| crystal | symmetry | functional | absorption cross section per unit volume of a small sphere in water from 400 to 700 nm [μm²/μm³] | absorption cross section per unit volume of a small sphere in water from 700 to 1350 nm [μm²/μm³] |
|---|---|---|---|---|
| Co₂Ga₂Sn | P-3m1, trigonal | r²SCAN | 14 | 7.3 |
| NiCuBi2 | P-3m1 | r²SCAN | 13 | 3.0 |
| Hf₂PtCu₃ | P4mm, tetragonal | r²SCAN | 11 | 5.7 |
| Ca₄Pt₂Zn₃ | C2/m, monoclinic | r²SCAN | 34 | 5.9 |
| SrNiSiN | P4/nmm, tetragonal | r²SCAN | 22 | 10 |
| Li₄Ba₃Sb₄ | Immm, orthorhombic | r2SCAN+rVV10 | 5.8 | 1.6 |
| V₃W₃Sn₂ | R32, rhombohedral | r²SCAN | 10 | 3.1 |
| La₅In | Cmmm, orthorhombic | r²SCAN | 17 | 3.2 |
| Y₈SiAs₄S₃ | R-3m, rhombohedral | r²SCAN | 13 | 12 |
| Ba₃Zn₄In₂ | C2/m, monoclinic | r²SCAN | 24 | 5.6 |
| La₂RuPdC | P4/mmm, tetragonal | r²SCAN | 21 | 7.0 |
| ordered Hf₀.₅Ti₀.₅As₀.₅P₀.₅ | P-6m2, hexagonal | r²SCAN | 14 | 5.8 |
| Fe2CoRh | P4/mmm | r²SCAN | 11 | 6.4 |
| Au₈Ge₂Bi | C2/m, monoclinic | r²SCAN | 15 | 3.1 |
| Ca₂In₈Bi | P4/mmm, tetragonal | r²SCAN | 11 | 2.4 |
| SrPt₃In₃ | P6₃/m, hexagonal | r²SCAN | 22 | 4.6 |